Relaxed structures from a DFT study of AsH3 adsorbed on hydroxylated bixbyite In2O3(111), with 3.4 bridging OH per nm²

They can include metastable forms and reference structures, such as a clean host or a free molecule. Learned potentials proposed many of the starting structures, and made any amorphous part.

A slab (AsH15In48O78), relaxed in r2SCAN+rVV10 with the first 49 atoms held:
142
Lattice="14.3236 0 0 -7.1618 12.4046 0 0 0 28" pbc="T T F"
H 4.276 0.312 5.001
H 11.913 3.546 5
H 5.291 8.563 5
H 0.086 6.326 5.257
H -1.729 9.163 5.256
H 1.632 9.319 5.257
O 4.125 0.157 5.938
O 12.12 3.493 5.937
O 5.232 8.755 5.94
O -0.043 6.332 6.211
O 1.694 9.202 6.211
O -1.659 9.272 6.21
O 3.449 5.996 6.622
O -3.696 6.417 6.621
O 0.241 12.394 6.621
O 8.838 3.029 6.812
O 5.363 3.233 6.812
O 7.277 6.14 6.812
O 10.528 0.131 6.859
O 2.008 3.218 6.858
O 8.942 9.053 6.859
In -1.904 5.331 7.169
In 3.492 8.091 7.17
In -1.595 11.385 7.169
In 3.666 1.933 7.328
In 7.031 1.986 7.265
In 10.812 2.209 7.328
In 9.084 5.096 7.264
In 5.364 5.319 7.264
In 7 8.26 7.328
In -0.003 8.269 7.389
In 1.7 5.216 7.525
In -3.497 8.32 7.525
In 1.79 11.269 7.525
In 0.347 2.245 7.673
In -5.394 10.978 7.673
In 5.04 11.583 7.672
O 1.87 0.644 7.817
O 12.826 1.298 7.816
O 6.782 10.46 7.818
O -0.257 4.351 8.133
O 3.517 10.007 8.134
O -3.268 10.448 8.133
O 5.279 0.783 8.196
O 11.002 4.181 8.196
O 5.197 7.437 8.195
O -1.653 7.294 8.305
O 1.667 7.327 8.305
O -0.021 10.185 8.306
O 7.311 2.252 9.326
O 5.441 4.946 9.328
O 8.71 5.209 9.323
O 10.551 1.842 9.524
O 3.478 2.342 9.526
O 7.445 8.217 9.522
O 1.94 4.882 9.689
O -3.906 8.283 9.692
O 1.961 11.645 9.689
O 0.291 2.019 9.848
O 5.263 11.647 9.848
O -5.555 11.134 9.852
In 2.056 0.869 10.166
In 5.412 1.284 10.204
In 12.536 1.345 10.168
In 10.499 4.044 10.202
In 5.556 7.072 10.205
In 6.888 10.184 10.167
In 0 4.137 10.312
In -3.573 10.33 10.326
In 3.574 10.338 10.313
In 7.154 4.135 10.365
In 8.757 1.201 10.455
In 3.814 4.217 10.462
In 1.781 6.928 10.453
In 8.9 6.986 10.451
In -2.062 7.395 10.46
In 0.266 10.492 10.457
O -0.292 6.249 10.768
O 1.892 9.026 10.774
O -1.6 9.537 10.792
O -1.935 3.384 10.948
O 5.193 9.039 10.95
O -3.268 12.382 10.946
O 6.881 0.059 11.12
O 10.829 5.923 11.118
O 3.757 6.429 11.134
O 5.594 3.041 11.378
O 8.883 3.334 11.375
O 6.987 6.033 11.372
O 12.648 0.94 12.314
O 1.652 0.98 12.314
O 7.185 10.482 12.313
O 9.137 0.855 12.457
O 0.264 3.948 12.491
O 3.322 4.077 12.463
O 9.016 7.491 12.451
O -3.861 10.196 12.525
O 3.61 10.666 12.492
O 1.476 6.986 12.814
O -1.897 7.604 12.767
O 0.383 10.226 12.801
In -0.363 6.033 12.945
In 2.11 9.091 12.951
In -1.739 9.687 12.991
In -1.694 3.052 13.11
In 5.361 9.413 13.111
In -3.667 12.358 13.107
In 0 -0.001 13.21
In 7.335 0.031 13.315
In 3.49 6.056 13.326
In 10.643 6.337 13.306
In 8.967 2.962 13.447
In 7.273 6.289 13.441
In 10.834 0.178 13.463
In 1.89 2.938 13.466
In 5.232 3.17 13.451
In 8.752 9.295 13.459
O -2.013 5.05 13.779
O 3.782 8.143 13.776
O -1.77 11.673 13.751
O 7.059 2.141 13.895
O 8.952 5.058 13.896
O 5.462 5.241 13.893
O 10.891 2.27 14.045
O 6.912 8.3 14.047
O 3.669 1.851 14.052
O 0.028 1.94 14.404
O -5.505 11.406 14.409
O 5.465 11.461 14.403
O 2.175 4.788 14.707
O 1.93 11.92 14.711
O -4.189 8.059 14.778
H -0.112 1.95 15.356
H 5.526 11.335 15.356
H -5.448 11.525 15.363
H 2.405 4.731 15.639
H 9.698 7.725 15.57
H 1.872 12.183 15.634
As -1.667 9.265 15.849
H -2.761 10.008 16.56
H -1.777 7.995 16.655
H -0.539 9.868 16.664

A slab (AsH15In48O78), relaxed in r2SCAN+rVV10 with the first 49 atoms held:
142
Lattice="14.3236 0 0 -7.1618 12.4046 0 0 0 28" pbc="T T F"
H 4.276 0.312 5.001
H 11.913 3.546 5
H 5.291 8.563 5
H 0.086 6.326 5.257
H -1.729 9.163 5.256
H 1.632 9.319 5.257
O 4.125 0.157 5.938
O 12.12 3.493 5.937
O 5.232 8.755 5.94
O -0.043 6.332 6.211
O 1.694 9.202 6.211
O -1.659 9.272 6.21
O 3.449 5.996 6.622
O -3.696 6.417 6.621
O 0.241 12.394 6.621
O 8.838 3.029 6.812
O 5.363 3.233 6.812
O 7.277 6.14 6.812
O 10.528 0.131 6.859
O 2.008 3.218 6.858
O 8.942 9.053 6.859
In -1.904 5.331 7.169
In 3.492 8.091 7.17
In -1.595 11.385 7.169
In 3.666 1.933 7.328
In 7.031 1.986 7.265
In 10.812 2.209 7.328
In 9.084 5.096 7.264
In 5.364 5.319 7.264
In 7 8.26 7.328
In -0.003 8.269 7.389
In 1.7 5.216 7.525
In -3.497 8.32 7.525
In 1.79 11.269 7.525
In 0.347 2.245 7.673
In -5.394 10.978 7.673
In 5.04 11.583 7.672
O 1.87 0.644 7.817
O 12.826 1.298 7.816
O 6.782 10.46 7.818
O -0.257 4.351 8.133
O 3.517 10.007 8.134
O -3.268 10.448 8.133
O 5.279 0.783 8.196
O 11.002 4.181 8.196
O 5.197 7.437 8.195
O -1.653 7.294 8.305
O 1.667 7.327 8.305
O -0.021 10.185 8.306
O 7.313 2.248 9.327
O 5.449 4.945 9.327
O 8.717 5.211 9.327
O 10.551 1.843 9.525
O 3.479 2.342 9.525
O 7.447 8.217 9.525
O 1.941 4.881 9.69
O -3.908 8.28 9.69
O 1.96 11.646 9.69
O 0.29 2.021 9.849
O -5.559 11.139 9.849
O 5.261 11.646 9.849
In 2.056 0.872 10.169
In 5.413 1.284 10.205
In 12.535 1.345 10.169
In 10.501 4.048 10.205
In 5.564 7.071 10.204
In 6.886 10.185 10.169
In -0.001 4.139 10.314
In -3.579 10.332 10.314
In 3.573 10.335 10.315
In 7.16 4.135 10.365
In 8.758 1.199 10.461
In 3.818 4.217 10.461
In 1.786 6.925 10.454
In 8.902 6.986 10.461
In -2.061 7.392 10.454
In 0.268 10.49 10.455
O -0.297 6.249 10.772
O 1.894 9.024 10.773
O -1.605 9.534 10.773
O -1.935 3.386 10.95
O 5.192 9.037 10.95
O -3.265 12.384 10.95
O 6.874 0.054 11.13
O 10.837 5.928 11.13
O 3.768 6.421 11.129
O 5.599 3.042 11.375
O 8.886 3.329 11.375
O 6.994 6.032 11.375
O 12.646 0.941 12.314
O 1.65 0.979 12.314
O 7.181 10.483 12.314
O 9.132 0.847 12.463
O 0.265 3.948 12.494
O 3.327 4.07 12.463
O 9.021 7.486 12.463
O -3.877 10.198 12.494
O 3.605 10.66 12.495
O 1.495 6.97 12.784
O -1.874 7.621 12.786
O 0.373 10.216 12.783
In -0.35 6.037 12.953
In 2.102 9.083 12.955
In -1.76 9.685 12.955
In -1.694 3.056 13.112
In 5.358 9.41 13.112
In -3.671 12.341 13.112
In 14.321 -0.001 13.21
In 7.328 0.009 13.32
In 3.502 6.051 13.321
In 10.65 6.344 13.322
In 8.963 2.954 13.448
In 5.235 3.163 13.448
In 7.281 6.287 13.448
In 10.834 0.174 13.463
In 1.893 2.932 13.463
In 8.752 9.297 13.463
O -2.005 5.06 13.781
O 3.778 8.139 13.781
O -1.78 11.608 13.781
O 7.053 2.12 13.893
O 8.958 5.049 13.892
O 5.469 5.234 13.892
O 3.677 1.837 14.042
O 10.89 2.267 14.043
O 6.911 8.299 14.043
O 0.03 1.94 14.404
O -5.5 11.406 14.404
O 5.463 11.462 14.404
O 2.175 4.788 14.705
O -4.105 8.125 14.705
O 1.923 11.899 14.709
H -0.108 1.949 15.357
H 0.768 7.28 15.416
H -1.194 8.259 15.399
H 0.636 9.47 15.436
H 5.524 11.338 15.357
H -5.423 11.52 15.357
H 2.412 4.724 15.635
H -4.275 7.953 15.636
H 1.86 12.151 15.634
As 0.059 8.329 16.264

A slab (AsH15In48O78), relaxed in r2SCAN+rVV10 with the first 49 atoms held:
142
Lattice="14.3236 0 0 -7.1618 12.4046 0 0 0 28" pbc="T T F"
H 4.276 0.312 5.001
H 11.913 3.546 5
H 5.291 8.563 5
H 0.086 6.326 5.257
H -1.729 9.163 5.256
H 1.632 9.319 5.257
O 4.125 0.157 5.938
O 12.12 3.493 5.937
O 5.232 8.755 5.94
O -0.043 6.332 6.211
O 1.694 9.202 6.211
O -1.659 9.272 6.21
O 3.449 5.996 6.622
O -3.696 6.417 6.621
O 0.241 12.394 6.621
O 8.838 3.029 6.812
O 5.363 3.233 6.812
O 7.277 6.14 6.812
O 10.528 0.131 6.859
O 2.008 3.218 6.858
O 8.942 9.053 6.859
In -1.904 5.331 7.169
In 3.492 8.091 7.17
In -1.595 11.385 7.169
In 3.666 1.933 7.328
In 7.031 1.986 7.265
In 10.812 2.209 7.328
In 9.084 5.096 7.264
In 5.364 5.319 7.264
In 7 8.26 7.328
In -0.003 8.269 7.389
In 1.7 5.216 7.525
In -3.497 8.32 7.525
In 1.79 11.269 7.525
In 0.347 2.245 7.673
In -5.394 10.978 7.673
In 5.04 11.583 7.672
O 1.87 0.644 7.817
O 12.826 1.298 7.816
O 6.782 10.46 7.818
O -0.257 4.351 8.133
O 3.517 10.007 8.134
O -3.268 10.448 8.133
O 5.279 0.783 8.196
O 11.002 4.181 8.196
O 5.197 7.437 8.195
O -1.653 7.294 8.305
O 1.667 7.327 8.305
O -0.021 10.185 8.306
O 7.315 2.254 9.324
O 5.454 4.944 9.325
O 8.722 5.215 9.328
O 10.552 1.845 9.523
O 3.479 2.342 9.524
O 7.448 8.218 9.526
O 1.939 4.88 9.689
O -3.907 8.28 9.689
O 1.962 11.642 9.692
O 0.29 2.019 9.848
O -5.561 11.139 9.849
O 5.255 11.645 9.851
In 2.055 0.872 10.169
In 5.412 1.287 10.202
In 12.534 1.344 10.167
In 10.505 4.053 10.205
In 5.565 7.072 10.204
In 6.884 10.186 10.166
In 0.001 4.137 10.313
In -3.581 10.333 10.312
In 3.567 10.331 10.327
In 7.163 4.138 10.365
In 8.759 1.201 10.452
In 3.82 4.217 10.455
In 1.789 6.925 10.457
In 8.904 6.99 10.462
In -2.056 7.395 10.453
In 0.271 10.489 10.461
O -0.294 6.25 10.774
O 1.894 9.018 10.792
O -1.607 9.53 10.768
O -1.933 3.384 10.95
O 5.192 9.04 10.946
O -3.267 12.384 10.948
O 6.874 0.062 11.119
O 10.848 5.933 11.134
O 3.769 6.412 11.119
O 5.604 3.041 11.374
O 8.89 3.333 11.372
O 6.995 6.036 11.377
O 12.644 0.938 12.312
O 1.649 0.978 12.314
O 7.181 10.48 12.314
O 9.138 0.847 12.451
O 0.267 3.942 12.492
O 3.331 4.06 12.457
O 9.029 7.486 12.463
O -3.877 10.199 12.491
O 3.596 10.646 12.524
O 1.5 6.957 12.801
O -1.852 7.63 12.814
O 0.368 10.242 12.768
In -1.758 9.698 12.946
In -0.346 6.029 12.951
In 2.094 9.063 12.991
In -1.693 3.052 13.111
In 5.371 9.398 13.107
In -3.674 12.342 13.11
In 7.158 12.401 13.21
In 7.325 0.016 13.306
In 3.518 6.033 13.314
In -3.665 6.35 13.327
In 8.969 2.958 13.441
In 5.241 3.155 13.446
In 10.833 0.174 13.458
In 1.896 2.929 13.463
In 7.288 6.285 13.451
In 8.759 9.295 13.466
O 3.83 8.097 13.75
O -2.003 5.054 13.776
O -1.785 11.619 13.779
O 7.063 2.12 13.896
O 8.967 5.051 13.893
O 5.484 5.217 13.894
O 3.679 1.835 14.044
O 10.891 2.265 14.047
O 6.928 8.298 14.052
O 0.028 1.938 14.403
O -5.498 11.406 14.404
O 5.465 11.466 14.409
O 2.193 4.77 14.71
O -4.105 8.123 14.707
O 1.911 12 14.778
H -0.112 1.948 15.356
H 5.539 11.356 15.363
H -5.42 11.523 15.356
H 9.002 0.137 15.572
H 2.447 4.69 15.634
H -4.27 7.953 15.639
As 1.714 9.216 15.853
H 2.912 9.797 16.547
H 1.689 7.939 16.67
H 0.677 9.941 16.674

A slab (AsH15In48O78), relaxed in r2SCAN+rVV10 with the first 49 atoms held:
142
Lattice="14.3236 0 0 -7.1618 12.4046 0 0 0 28" pbc="T T F"
H 4.276 0.312 5.001
H 11.913 3.546 5
H 5.291 8.563 5
H 0.086 6.326 5.257
H -1.729 9.163 5.256
H 1.632 9.319 5.257
O 4.125 0.157 5.938
O 12.12 3.493 5.937
O 5.232 8.755 5.94
O -0.043 6.332 6.211
O 1.694 9.202 6.211
O -1.659 9.272 6.21
O 3.449 5.996 6.622
O -3.696 6.417 6.621
O 0.241 12.394 6.621
O 8.838 3.029 6.812
O 5.363 3.233 6.812
O 7.277 6.14 6.812
O 10.528 0.131 6.859
O 2.008 3.218 6.858
O 8.942 9.053 6.859
In -1.904 5.331 7.169
In 3.492 8.091 7.17
In -1.595 11.385 7.169
In 3.666 1.933 7.328
In 7.031 1.986 7.265
In 10.812 2.209 7.328
In 9.084 5.096 7.264
In 5.364 5.319 7.264
In 7 8.26 7.328
In -0.003 8.269 7.389
In 1.7 5.216 7.525
In -3.497 8.32 7.525
In 1.79 11.269 7.525
In 0.347 2.245 7.673
In -5.394 10.978 7.673
In 5.04 11.583 7.672
O 1.87 0.644 7.817
O 12.826 1.298 7.816
O 6.782 10.46 7.818
O -0.257 4.351 8.133
O 3.517 10.007 8.134
O -3.268 10.448 8.133
O 5.279 0.783 8.196
O 11.002 4.181 8.196
O 5.197 7.437 8.195
O -1.653 7.294 8.305
O 1.667 7.327 8.305
O -0.021 10.185 8.306
O 7.316 2.243 9.336
O 8.717 5.226 9.348
O 5.44 4.956 9.351
O 10.559 1.855 9.547
O 3.488 2.346 9.551
O 7.43 8.19 9.557
O 1.947 4.888 9.715
O -3.905 8.286 9.704
O 1.959 11.653 9.693
O 0.292 2.025 9.859
O -5.559 11.129 9.872
O 5.271 11.637 9.865
In 2.054 0.87 10.163
In 5.424 1.273 10.199
In 12.544 1.344 10.17
In 10.514 4.054 10.215
In 5.542 7.064 10.206
In 6.891 10.176 10.156
In 0.004 4.138 10.315
In -3.555 10.343 10.295
In 3.564 10.341 10.294
In 7.164 4.125 10.352
In 1.773 6.947 10.424
In -2.055 7.394 10.441
In 0.27 10.497 10.443
In 8.768 1.201 10.47
In 3.815 4.211 10.491
In 8.916 7.002 10.462
O -0.287 6.266 10.803
O 1.892 9.028 10.803
O -1.588 9.513 10.786
O -1.924 3.397 10.982
O 5.186 9.036 10.954
O -3.257 12.383 10.952
O 6.882 0.051 11.151
O 10.826 5.955 11.173
O 3.734 6.431 11.173
O 5.615 3.03 11.395
O 8.888 3.35 11.398
O 6.918 5.988 11.445
O 12.667 0.918 12.324
O 1.66 0.961 12.324
O 7.196 10.377 12.392
O 9.142 0.856 12.482
O 0.314 3.961 12.513
O 8.95 7.5 12.507
O -3.832 10.199 12.488
O 3.587 10.678 12.491
O 3.44 4.085 12.56
O 0.379 10.231 12.822
O 1.451 7.034 12.911
O -1.885 7.632 12.886
In -0.368 6.041 12.962
In 2.109 9.117 12.982
In -1.719 9.703 12.951
In -1.665 3.038 13.132
In 5.31 9.472 13.063
In -3.656 12.333 13.104
In -7.149 12.388 13.219
In 3.365 6.091 13.314
In 0.187 12.4 13.346
In 5.236 3.007 13.442
In 7.454 6.208 13.41
In -3.626 6.332 13.36
In 10.849 0.18 13.484
In 1.909 2.925 13.488
In 9.007 2.913 13.457
In 8.847 9.348 13.467
O -1.979 5.033 13.818
O 3.836 8.135 13.801
O -1.775 11.624 13.801
O 7.077 2.113 13.945
O 9.051 5.008 13.948
O 3.649 1.8 14.087
O 10.926 2.248 14.079
O 5.579 5.184 14.113
O 6.875 8.212 14.258
O 0.049 1.93 14.427
O -5.486 11.382 14.439
O 5.478 11.422 14.413
O 1.959 11.875 14.721
O 2.367 4.744 14.781
O -4.325 8.022 14.78
H 5.547 5.218 15.081
H -0.103 1.933 15.379
H 5.541 11.3 15.368
H -5.401 11.518 15.389
H 1.857 5.067 15.53
H -3.83 8.293 15.559
H 1.899 12.101 15.654
As 6.516 8.061 16.05
H 5.377 9.08 16.1
H 7.531 9.113 16.509
